amorphous Ga-Zn oxide (Ga:Zn = 5:1), O atom (of a hydroxyl; neighbours Ga at 1.86 Å (which has 5 O), Ga at 1.94 Å (5 O); H at 0.997 Å; 1.0 Å from the defect) at interstitial H (charge +1; as a hydroxyl; nearest metals Ga at 2.3 Å, Ga at 2.3 Å, Ga at 2.5 Å, Ga at 3.3 Å and Ga at 3.3 Å)
functional: r2SCAN with a full core hole
remark: such values missed their lab check; a learned potential made the glass
shift of the onset of the O K-edge absorption (relative to the same atom without the defect): 1.59 eV
shift of the centroid of the O K-edge absorption (relative to the same atom without the defect): 1.13 eV

polar orthorhombic HfO2 (space group Pca2_1), F_O-Sr_Hf associate, lowest formation energy configuration for each q
functional: HSE
remark: not checked against measurements
transition level above valence band (-1/-3): 5.75 eV
pressure coefficient of the transition level's height above the valence band (-1/-3): 9 meV/GPa
pressure coefficient of the transition level's depth below the conduction band (-1/-3): -1 meV/GPa